Computed values

r2SCAN+rVV10 gives the (111) surface of Ca2Au2Bi (Cmmm) a work function of 3.48 eV.